r2SCAN meta-GGA predicts that VPd$_6$Pt$_2$ (Fmmm, orthorhombic) has a Bader volume averaged over V sites of 9.3 Å^3, a Bader volume averaged over Pd sites of 14.9 Å^3 and a Bader volume averaged over Pt sites of 16.9 Å^3.
r2SCAN meta-GGA gives V$_6$Mn$_7$ (R$\bar{3}$m, rhombohedral) a Bader volume averaged over V sites of 12.0 Å^3 and a Bader volume averaged over Mn sites of 13.6 Å^3.